First-principles data

Crystal & Space group & Functional & Interband ε2 (0.5 eV) & Interband ε2 (0.75 eV) & Interband ε2 (1 eV) & Interband ε2 (1.25 eV) & Interband ε2 (1.5 eV) & Interband ε2 (2 eV) \\
\hline
tetragonal La$_{2}$TaIr$_{3}$Si$_{4}$ & P$\bar{4}$m2 & r²SCAN & 58 & 44 & 23 & 21 & 22 & 16 \\
cubic La$_{12}$InSi$_{6}$ & Im$\bar{3}$ & r²SCAN & 37 & 43 & 36 & 31 & 28 & 22 \\